Simulation summary

Q: What does r2SCAN+rVV10 give for Si(111)-H surface (one H on each top Si atom) at an adsorbed HCl coverage of 2.6 per nm² (1.15 nm² surface cell) (remark: a rebuilt layer, which a real surface needn't reach)?
A: The mean Bader charge of lifted surface Si bonded to 3 Cl from the added atoms, before modification is 0.67 e and the average Bader charge after modification on lifted surface Si bonded to 3 added Cl is 1.86 e.

Q: What does r2SCAN+rVV10 give for initially bare Al(111), after adsorbing 3.6 Cl per nm² (0.83 nm² cell) (remark: a rebuilt layer, which a real surface needn't reach)?
A: The Q_Bader (mean, before modification) of surface Al that ends up bonded to 1 added Cl is 0.01 e, the average Bader charge on surface Al atoms with 1 added Cl, after surface modification is 0.38 e, the mean Al–Al back-bond length before modification, for back bonds that stay intact, surface Al bonded to 1 of the added Cl is 2.835 Å and the mean bond distance from surface Al carrying 1 added Cl to its back-bonded Al neighbours, intact bonds, after modification is 2.875 Å.

Q: What does r2SCAN+rVV10 give for initially unpassivated, dimerized germanium (100) in the buckled p(2×2) structure, after taking up 1.6 HCl per nm² by adsorption (1.28 nm² surface cell)?
A: The Q_Bader (mean, before modification) of surface Ge that ends up bonded to 1 added Cl is 0.10 e, the average Bader charge on surface Ge atoms with 1 added Cl, after surface modification is 0.48 e, the mean Ge–Ge back-bond length before modification, for back bonds that stay intact, surface Ge bonded to 1 of the added Cl is 2.528 Å and the mean bond distance from surface Ge carrying 1 added Cl to its back-bonded Ge neighbours, intact bonds, after modification is 2.473 Å.

Task: estimate the r2SCAN+rVV10 result for Si0.5Ge0.5(100), with OH on each dimer's Si and H on its Ge, on alternate sides of the row, after replacing 1.6 OH per nm² by F (1.23 nm² surface cell) (remark: one random arrangement of the alloy).
Answer: Q_Bader (mean, before modification) of surface Si that ends up bonded to 1 added F 1.12 e, average Bader charge on surface Si atoms with 1 added F, after surface modification 1.07 e, average intact back-bond distance to Ge and Si prior to modification, for surface Si subsequently coordinated by 1 added F 2.405 Å and bond distance averaged over the intact back bonds from surface Si carrying 1 added F to its Ge and Si neighbors, after modification 2.400 Å

Q: What does r2SCAN+rVV10 give for initially bare Ir(100), after adsorbing 27.2 H per nm² (1.18 nm² cell)?
A: The Q_Bader (mean, before modification) of surface Ir that ends up bonded to 4 added H is -0.06 e, the average Bader charge on surface Ir atoms with 4 added H, after surface modification is 0.12 e, the mean Ir–Ir back-bond length before modification, for back bonds that stay intact, surface Ir bonded to 4 of the added H is 2.673 Å and the mean bond distance from surface Ir carrying 4 added H to its back-bonded Ir neighbours, intact bonds, after modification is 2.723 Å.

Task: estimate the r2SCAN+rVV10 result for initially unpassivated molybdenum (110) surface with nitrogen adsorbed to an areal density of 14.3 atoms/nm² (0.84 nm² surface cell) (remark: a rebuilt layer, which a real surface needn't reach).
Answer: mean Bader charge of lifted surface Mo bonded to 3 N from the added atoms, before modification -0.07 e, average Bader charge after modification on lifted surface Mo bonded to 3 added N 1.45 e, pre-modification mean bond distance of intact back bonds to Mo for lifted surface Mo coordinated by 3 added N 2.724 Å and average length of the intact Mo–Mo back bonds after surface modification, for a lifted surface Mo bonded to 3 added N 2.819 Å

Task: estimate the r2SCAN+rVV10 result for amorphous HfO2 with 6.7 OH per nm², after replacing 6.7 OH per nm² by Cl (1.20 nm² cell) (remark: a rebuilt layer, which a real surface needn't reach; one patch of a glass that a learned potential made).
Answer: Q_Bader (mean, before modification) of surface Hf that ends up bonded to 2 added Cl 2.72 e, average Bader charge on surface Hf atoms with 2 added Cl, after surface modification 2.65 e, mean d(Hf–O) of intact back bonds, pre-modification, surface Hf receiving 2 added Cl 2.133 Å and d_bb(Hf–O), mean over intact back bonds, after modification, surface Hf bonded to 2 added Cl 2.091 Å

Q: What does r2SCAN+rVV10 give for the AlN(0001) surface precovered with 3/4 ML NH2 and 1/4 ML NH3 atop Al, with 6.0 HF per nm² then adsorbed (1.00 nm² surface cell) (remark: the polar slab has an unscreened field)?
A: The mean Bader charge of lifted surface N bonded to 1 H from the added atoms, before modification is -1.51 e and the average Bader charge after modification on lifted surface N bonded to 1 added H is -1.13 e.

Q: What does r2SCAN+rVV10 give for hydroxylated bixbyite In2O3(111), with 3.4 bridging OH per nm², after replacing 0.6 OH per nm² by F (1.78 nm² cell)?
A: The Q_Bader (mean, before modification) of surface In that ends up bonded to 1 added F is 1.97 e, the average Bader charge on surface In atoms with 1 added F, after surface modification is 1.99 e, the mean d(In–O) of intact back bonds, pre-modification, surface In receiving 1 added F is 2.204 Å and the d_bb(In–O), mean over intact back bonds, after modification, surface In bonded to 1 added F is 2.196 Å.

Task: estimate the r2SCAN+rVV10 result for initially bare MgO(100), after adsorbing 2.8 HF per nm² (1.41 nm² cell) (remark: a rebuilt layer, which a real surface needn't reach).
Answer: Q_Bader (mean, before modification) of surface O that ends up bonded to 1 added H -1.74 e, average Bader charge on surface O atoms with 1 added H, after surface modification -1.54 e, mean d(O–Mg) of intact back bonds, pre-modification, surface O receiving 1 added H 2.104 Å and d_bb(O–Mg), mean over intact back bonds, after modification, surface O bonded to 1 added H 2.152 Å

Task: estimate the r2SCAN+rVV10 result for initially clean GaN(10-10) after adsorption of 6.1 F atoms per nm² (0.99 nm² surface cell) (remark: a rebuilt layer, which a real surface needn't reach).
Answer: Q_Bader (mean, before modification) of surface Ga that ends up bonded to 1 added F 1.62 e, average Bader charge on surface Ga atoms with 1 added F, after surface modification 1.76 e, mean d(Ga–N) of intact back bonds, pre-modification, surface Ga receiving 1 added F 1.909 Å and d_bb(Ga–N), mean over intact back bonds, after modification, surface Ga bonded to 1 added F 1.913 Å

Q: What does r2SCAN+rVV10 give for InGaZnO4 (amorphous, initially bare) after 2-for-1 substitution of F for O at 1.7 O sites per square nanometer (1.16 nm² surface cell) (remark: one patch of a glass that a learned potential made)?
A: The Q_Bader (mean, before modification) of surface Ga that ends up bonded to 1 added F is 1.90 e, the average Bader charge on surface Ga atoms with 1 added F, after surface modification is 1.99 e, the mean d(Ga–O) of intact back bonds, pre-modification, surface Ga receiving 1 added F is 1.882 Å and the d_bb(Ga–O), mean over intact back bonds, after modification, surface Ga bonded to 1 added F is 1.856 Å.

Q: What does r2SCAN+rVV10 give for initially unpassivated platinum (111) surface with iodine adsorbed to an areal density of 3.7 atoms/nm² (0.80 nm² surface cell) (remark: r2SCAN+rVV10's magnetism here may be an artefact)?
A: The Q_Bader (mean, before modification) of surface Pt that ends up bonded to 1 added I is -0.05 e, the average Bader charge on surface Pt atoms with 1 added I, after surface modification is -0.03 e, the mean Pt–Pt back-bond length before modification, for back bonds that stay intact, surface Pt bonded to 1 of the added I is 2.782 Å and the mean bond distance from surface Pt carrying 1 added I to its back-bonded Pt neighbours, intact bonds, after modification is 2.786 Å.

Task: estimate the r2SCAN+rVV10 result for α-cristobalite SiO2(101) with 4.9 single silanols per nm², in which 3.7 OH per nm² have been replaced by F (1.63 nm² surface cell).
Answer: Q_Bader (mean, before modification) of surface Si that ends up bonded to 1 added F 3.35 e, average Bader charge on surface Si atoms with 1 added F, after surface modification 3.37 e, mean d(Si–O) of intact back bonds, pre-modification, surface Si receiving 1 added F 1.618 Å and d_bb(Si–O), mean over intact back bonds, after modification, surface Si bonded to 1 added F 1.610 Å

Task: estimate the r2SCAN+rVV10 result for initially unpassivated copper (100) surface with oxygen adsorbed to an areal density of 11.8 atoms/nm² (1.01 nm² surface cell) (remark: a rebuilt layer, which a real surface needn't reach).
Answer: Q_Bader (mean, before modification) of surface Cu that ends up bonded to 2 added O -0.01 e, average Bader charge on surface Cu atoms with 2 added O, after surface modification 0.51 e, mean Cu–Cu back-bond length before modification, for back bonds that stay intact, surface Cu bonded to 2 of the added O 2.510 Å and mean bond distance from surface Cu carrying 2 added O to its back-bonded Cu neighbours, intact bonds, after modification 2.587 Å

Task: estimate the r2SCAN+rVV10 result for wurtzite ZnO(0001), hydroxylated at 5.6 bridging OH per nm², with F substituted for 1.8 OH per nm² (1.08 nm² surface cell) (remark: the polar slab has an unscreened field).
Answer: Q_Bader (mean, before modification) of surface Zn that ends up bonded to 1 added F 1.32 e, average Bader charge on surface Zn atoms with 1 added F, after surface modification 1.33 e, mean d(Zn–O) of intact back bonds, pre-modification, surface Zn receiving 1 added F 2.037 Å and d_bb(Zn–O), mean over intact back bonds, after modification, surface Zn bonded to 1 added F 2.024 Å

Task: estimate the r2SCAN+rVV10 result for HCl-treated Al2O3(0001) (alpha phase, bare before treatment, 7.3 molecules adsorbed per nm²) (1.37 nm² surface cell) (remark: a rebuilt layer, which a real surface needn't reach).
Answer: Q_Bader (mean, before modification) of surface O that ends up bonded to 1 added H -1.71 e, average Bader charge on surface O atoms with 1 added H, after surface modification -1.52 e, mean d(O–Al) of intact back bonds, pre-modification, surface O receiving 1 added H 1.804 Å and d_bb(O–Al), mean over intact back bonds, after modification, surface O bonded to 1 added H 1.939 Å

Task: estimate the r2SCAN+rVV10 result for (010)-oriented β-Ga2O3 with a hydroxylated surface (5.8 terminal and 5.8 bridging OH/nm² before exchange) on which bromine has displaced 5.8 OH/nm² (1.37 nm² surface cell).
Answer: Q_Bader (mean, before modification) of surface Ga that ends up bonded to 1 added Br 1.97 e, average Bader charge on surface Ga atoms with 1 added Br, after surface modification 1.85 e, mean d(Ga–O) of intact back bonds, pre-modification, surface Ga receiving 1 added Br 1.898 Å and d_bb(Ga–O), mean over intact back bonds, after modification, surface Ga bonded to 1 added Br 1.888 Å

Task: estimate the r2SCAN+rVV10 result for hydroxylated h-La2O3(0001) (rearranged, surface OH) after OH → Cl substitution at 2.5 nm⁻² (1.20 nm² surface cell).
Answer: Q_Bader (mean, before modification) of surface La that ends up bonded to 1 added Cl 2.15 e, average Bader charge on surface La atoms with 1 added Cl, after surface modification 2.13 e, mean d(La–O) of intact back bonds, pre-modification, surface La receiving 1 added Cl 2.530 Å and d_bb(La–O), mean over intact back bonds, after modification, surface La bonded to 1 added Cl 2.505 Å

Q: What does r2SCAN+rVV10 give for initially clean RuAl(110) after adsorption of 12.0 I atoms per nm² (1.00 nm² surface cell) (remark: a rebuilt layer, which a real surface needn't reach; r2SCAN+rVV10's magnetism here may be an artefact)?
A: The Q_Bader (mean, before modification) of surface Al that ends up bonded to 1 added I is 1.72 e, the average Bader charge on surface Al atoms with 1 added I, after surface modification is 1.98 e, the mean d(Al–Ru) of intact back bonds, pre-modification, surface Al receiving 1 added I is 2.573 Å and the d_bb(Al–Ru), mean over intact back bonds, after modification, surface Al bonded to 1 added I is 2.535 Å.

Task: estimate the r2SCAN+rVV10 result for initially clean InP(110) after adsorption of 5.4 F atoms per nm² (1.47 nm² surface cell) (remark: a rebuilt layer, which a real surface needn't reach).
Answer: mean Bader charge of lifted surface P bonded to 6 F from the added atoms, before modification -0.82 e and average Bader charge after modification on lifted surface P bonded to 6 added F 4.02 e

Q: What does r2SCAN+rVV10 give for initially bare cubic TaN(100), after adsorbing 10.4 O per nm² (0.77 nm² cell) (remark: a rebuilt layer, which a real surface needn't reach; r2SCAN+rVV10's magnetism here may be an artefact; the slab may be too thin; the starting surface has a lower form)?
A: The Q_Bader (mean, before modification) of surface Ta that ends up bonded to 2 added O is 1.90 e, the average Bader charge on surface Ta atoms with 2 added O, after surface modification is 2.12 e, the mean d(Ta–N) of intact back bonds, pre-modification, surface Ta receiving 2 added O is 2.219 Å and the d_bb(Ta–N), mean over intact back bonds, after modification, surface Ta bonded to 2 added O is 2.137 Å.

Q: What does r2SCAN+rVV10 give for restructured pre-fluorinated monoclinic ZrO2(-111) carrying F, following adsorption of 3.0 HF molecules per nm² (1.33 nm² surface cell) (remark: a rebuilt layer, which a real surface needn't reach)?
A: The Q_Bader (mean, before modification) of surface O that ends up bonded to 1 added H is -1.27 e, the average Bader charge on surface O atoms with 1 added H, after surface modification is -1.31 e, the mean d(O–Zr) of intact back bonds, pre-modification, surface O receiving 1 added H is 2.093 Å and the d_bb(O–Zr), mean over intact back bonds, after modification, surface O bonded to 1 added H is 2.218 Å.

Q: What does r2SCAN+rVV10 give for initially bare W(110), after adsorbing 10.6 O per nm² (0.85 nm² cell)?
A: The Q_Bader (mean, before modification) of surface W that ends up bonded to 2 added O is -0.07 e, the average Bader charge on surface W atoms with 2 added O, after surface modification is 0.71 e, the mean W–W back-bond length before modification, for back bonds that stay intact, surface W bonded to 2 of the added O is 2.717 Å and the mean bond distance from surface W carrying 2 added O to its back-bonded W neighbours, intact bonds, after modification is 2.732 Å.